Calculated properties

formula & symmetry & system & method & remark & result \\
\hline
regular Ga-O bond near the interface of amorphous SiO2 on β-Ga2O3(010) & - & 1.5 Å into the β-Ga2O3 from interface 1, total charge 0, reaction: Ga-O + H2 → Ga-H + H-O & r2SCAN+rVV10 & one path at one site in one model; not checked against measurements & forward barrier 1.28 eV; reverse barrier 0.71 eV; reaction energy (final less initial state) 0.57 eV \\
SiMe2(NMe2)2 adsorbed on fluorinated monoclinic HfO2(001), with 7.6 bridging F per nm² & - & molecularly adsorbed at 0.95 per nm² & rev-vdW-DF2//r2SCAN+rVV10 & not checked against measurements; one of several forms of this termination; the surface is metastable, as it has a lower form & adsorption energy (negative if bound) -1.05 eV \\
TiAl$_3$ & I4/mmm & bound F–vacancy pair, with the vacancy on the Ti site, & r2SCAN+rVV10 on rescaled r2SCAN geometries & not checked against measurements & log10 of the vacancies per host atom needed to trap half of the F (100 °C) -23.2; log10 of the vacancies per host atom needed to trap half of the F (400 °C) -13.4; log10 of the vacancies per host atom needed to trap half of the F (800 °C) -8.8 \\
bare (110) face of RuAl & - & surface Ru atom (bonded to H, 6 Al and 4 Ru, and to Si of the adsorbate; 0.1 Å above the adsorbate-free surface's top heavy atom; one of 2 alike) beside reacted SiH3 (split into SiH (on Ru) and 2 × H (on Ru)), 1.00 nm⁻² coverage & RPBE ΔSCF on r2SCAN+rVV10 geometries & its lab check passed, but had no case like this; its calibration, in a metal, may not carry over; other products may be lower & core-level Ru 3d5/2 binding energy (from the Fermi level, calibrated to one measured line) 279.08 eV \\
zinc-blende AlP & - & chlorine at the phosphorus position, charge state +2 & PBEsol & - & on-site force constant of Cl (in any direction) 2.3 eV/Å² \\
Cu in place of one W atom 4.4 Å below the W(110) surface & - & - & RPBE on rescaled rev-vdW-DF2 geometries & the same calculation in rev-vdW-DF2 missed its lab check on pure metals & substitution energy (Cu taken from solid Cu, W returned to solid W) 1.45 eV \\
an O vacancy near the interface of GeO2 on Ge(001) & - & 1.9 Å into the amorphous GeO2 from interface 1, total charge 0, reaction: Ge-Ge + H2 → Ge-H + H-Ge & r2SCAN & one path at one site in one model; not checked against measurements & energy of the initial state relative to the neutral site alone and H2 in the gas 0.16 eV; energy of the transition state relative to the neutral site alone and H2 in the gas 2.39 eV; energy of the final state relative to the neutral site alone and H2 in the gas 0.65 eV \\
pair of neutral Al and Zn atoms in vacuum & - & spin treatment: unrestricted, state: lowest found & scalar-relativistic r2SCAN & - & net number of unpaired spins (1.2 Å apart) 3; net number of unpaired spins (1.3 Å apart) 3; net number of unpaired spins (1.4 Å apart) 3; net number of unpaired spins (1.5 Å apart) 3; net number of unpaired spins (1.6 Å apart) 1; net number of unpaired spins (1.8 Å apart) 1 \\